| compound | system | functional | remark | binding energy against the free atom (positive if bound) [eV] |
|---|---|---|---|---|
| lone Au adatom on the CH$_{3}$-terminated Si(111) surface, one CH$_{3}$ per top-layer Si atom | unreacted adsorbed state | r2SCAN+rVV10 | this method missed its lab check; may include a change of the surface itself; an atom lies within the surface; the intact adatom is only metastable | 0.65 |
| isolated In adatom on H-terminated 4H-SiC(0001) (one H per topmost Si) | unreacted adsorbed state | rev-vdW-DF2 | the same calculation in r2SCAN+rVV10 missed its lab check | 0.41 |
| single Rh adatom on bare hexagonal La2O3(0001) | unreacted adsorbed state | r2SCAN+rVV10 | this method missed its lab check | 2.41 |
| a single Pt adatom on bare Ge(100), with buckled dimers (p(2×2)) | including any reaction with the surface | r2SCAN+rVV10 | this method missed its lab check; it reacts with the surface, and a lower structure may well be missing | 5.93 |
| single Ir atom adsorbed on Al(111) | incl. any reaction with the surface | r2SCAN+rVV10 | this method missed its lab check; it reacts with the surface, and a lower structure may well be missing | 8.54 |
| a single Nb adatom on Ag(111) | unreacted with the surface | r2SCAN+rVV10 | this method missed its lab check | 2.56 |
| a single Mo adatom on bare GaAs(110) | including any reaction with the surface | r2SCAN+rVV10 | this method missed its lab check; may include a change of the surface itself; an atom lies within the surface; it reacts with the surface, and a lower structure may well be missing | 3.10 |
| single Sb atom adsorbed on Co(0001) | unreacted adsorbed state | r2SCAN+rVV10 | this method missed its lab check | 3.98 |
| Mg/1T-SnS$_{2}$ monolayer (single adatom) | incl. any reaction with the surface | HSE06+D3(BJ)//r2SCAN+rVV10 | the same calculation in r2SCAN+rVV10 missed its lab check; it reacts with the surface, and a lower structure may well be missing | 2.38 |
| single Nb atom adsorbed on clean TiN(111) with Ti as the outermost layer | unreacted adsorbed state | RPBE | the same calculation in r2SCAN+rVV10 missed its lab check; the program warned about an electronic state; the slab's magnetism may be an artefact | 5.01 |
| single Fe atom adsorbed on clean MgO(100) | unreacted adsorbed state | rev-vdW-DF2 | the same calculation in r2SCAN+rVV10 missed its lab check | 1.44 |
| single Sn adatom on α-cristobalite SiO2(101) with 2.4 OSiMe3 and 2.4 OH per nm² | unreacted adsorbed state | r2SCAN+rVV10 | this method missed its lab check; an atom lies within the surface | 0.69 |
| single Ta adatom on monolayer MoSe$_{2}$ | unreacted adsorbed state | r2SCAN+rVV10 | this method missed its lab check; rests on an intact structure that is metastable against reacting with the surface | 2.50 |
| Au/1T-PtSe$_{2}$ monolayer (single adatom) | unreacted adsorbed state | HSE06+D3(BJ)//r2SCAN+rVV10 | the same calculation in r2SCAN+rVV10 missed its lab check | 1.39 |
| single Ru atom adsorbed on the bare (001) surface of monoclinic WO$_{3}$ | unreacted adsorbed state | HSE06+D3(BJ)//r2SCAN+rVV10 | the same calculation in r2SCAN+rVV10 missed its lab check | 2.90 |
| individual zinc atom adsorbed on W(110) bearing a (2×1) adlayer of oxygen in threefold-coordinated hollows at half-monolayer coverage | unreacted adsorbed state | RPBE | the same calculation in r2SCAN+rVV10 missed its lab check | 0.37 |